Computed values

1T-HfSe₂ (P3̄m1), +4.5% shear strain between [1-100] and [0001] by HSE06+D3 (remark: without LO-TO splitting) → highest phonon wavenumber at q = 0 (without LO–TO splitting) 228 cm^-1
La₂NbAsO₈ (I4̄m2), -1% biaxial strain in the (100) plane by G0W0+BSE (remark: doubtful) → binding energy E_b of the lowest-energy direct exciton 1.037 eV, lowest bright exciton energy 6.258 eV, index of refraction at 589 nm (excitons included) 1.898
RbLiCdF₆ (P312) by r2SCAN meta-GGA → density ρ 3.486 g/cc, mean NN distance 2.093 angstrom, lattice parameter along the a axis 5.337 angstrom, unit cell dimension c 6.158 angstrom
Hf2VAu (P4/mmm), on the lattice of Ti2VAu by DFT (PBEsol) → density of electronic states g(E) within roughly 0.2 eV on either side of the Fermi level 0.887 states/eV per atom, average band velocity magnitude at E_F 3.797 10⁵ m/s, directionally averaged bare plasma frequency 5.451 eV, Drude plasma frequency for light polarized in the basal plane 5.570 eV, free-carrier plasma energy in the c direction 5.205 eV, mean ρ_0 × λ over crystal directions 7.906 10⁻¹⁶ Ω m²